Computed values

With PBEsol, we obtain for Cu₃IrIn₈ in Pm3̄m (remark: doubtful) an electronic density of states near the Fermi level (within about 0.4 eV) of 0.407 states/eV per atom, an isotropic shear modulus μ (Hill approximation) of 35.01 GPa, a VRH Young's modulus of 91.65 GPa, an IrIn₂–CuIn₂ mixing energy (Fm3̄m endmembers as reference) of -2.126 meV per atom, a νH of 0.309 and a longitudinal sound velocity vl (polycrystalline) of 3.809 km/s.

With HISS, we obtain for La substituting for Sc in Sc4Ir7Ge6 in Im-3m (1 in 8) an electronic density of states near the Fermi level (within about 0.4 eV) of 0.294 states/eV per atom.